Calculated properties

crystal; symmetry; theory; result
Sb3TeSe3; No. 217; r²SCAN+rVV10; net moment 0.00 μB per atom
CaCuN; P42/mmc; r²SCAN+rVV10; volume 15.0 Å³ per atom
foordite (tin niobate); -; r2SCAN; energy of formation -2.60 eV per atom
B2 LaMg; -; r2SCAN; "spread of the superconducting gap over the Fermi surface in r2SCAN, with any correction for spin-orbit coupling 38 %; London penetration depth without defects in r2SCAN, with any correction for spin-orbit coupling 70 nm; coherence length without defects in r2SCAN, with any correction for spin-orbit coupling 181 nm; product of λ and the phonons' mean square energy in r2SCAN, with any correction for spin-orbit coupling 106 meV²; logarithmic mean energy of the phonons that couple in r2SCAN, with any correction for spin-orbit coupling 9.3 meV"